DFT results

With HSE, we obtain for glassy 24.2Al2O3-43.5SiO2-32.3MgO (mol%) (remark: a learned potential made the glass) a theoretical band gap including tail states of 5.34 eV.
With r2SCAN+rVV10, we obtain for glassy Zr0.85Ba0.15O1.345N0.336 (remark: a learned potential made the glass) a density of 5.558 g/cm³, a Young modulus of 120 GPa, an average coordination number of the cations of 6.41, a mean nearest-neighbour bond distance of 2.268 Å and an energy of formation from the elements of -3.18 eV atom⁻¹.